Calculated properties

Task: estimate the r2SCAN result for w-Al0.75Sc0.25N:(Ti,C) with Ti substituting 8.33% of cations and C substituting 8.33% of anions (σ = 0, Al32Sc12Ti4C4N44 SQS (one configuration), lowest path found for P reversal of 48 f.u., no constraint on the path) (remark: not checked against measurements).
Answer: switching barrier 64.9 meV per formula unit

Task: estimate the r²SCAN+rVV10 on rev-vdW-DF2 geometries result for an ordered monolayer of the carboxylic acid C5H10O2 (R-COOH → RCOO* + H*, R = butyl, H* on a surface anion) on bare GaN(10-10) (remark: this kind of calculation missed its lab check).
Answer: packing density with the lowest energy per molecule (out of 2.43, 3.04 and 4.06) 2.43 molecules/nm²